First-principles data

Compound	Space group	Theory	Remark	Highest zone-center phonon frequency [cm-1]
TaWB₂	R-3m	PET-OMAD-S (machine-learned potential)	without LO-TO splitting	689